Calculated properties

1. Ir2ZrMgSb2 (space group No. 122): DFT (r2SCAN) calculated bandgap 0.0 eV